We ran TM on a V_Al^{0} center (site 2 of 4) in ScHf3Al8 in P3m1, No. 156 (36-atom supercell, referenced to the pure elements) (remark: doubtful: it includes the strain energy of another functional's geometry) and found that its ΔEf is 2.3 eV.
We ran HSE06 on ordered Ba0.5Sr0.5SnO2 in Pmm2, No. 25 and found that its computed VBM–CBM gap is 2.0 eV.
When a Zn_Ga center (site 1 of 2) in MnGa2S3Te in P1, No. 1 (site fraction 1/10) is calculated with r²SCAN, the net magnetic moment of the simulation cell (spin only) is 24 μB and the maximum local spin moment is 4.336 μB.
When CaCo2Sn2 in I4/mmm, No. 139 is calculated with MS1, the density of states within about 0.2 eV of the Fermi energy is 0.378 states/eV per atom.